DFT results

Q: What does hybrid DFT (HSE06) give for monoclinic Ba2HfZr2O8 [C2/m] (remark: doubtful: it includes the strain energy of another functional's geometry)?
A: The alloy formation enthalpy from the C2/m parent compounds Ba2Hf3O8 and Ba2Zr3O8 is -3.356 meV atom⁻¹.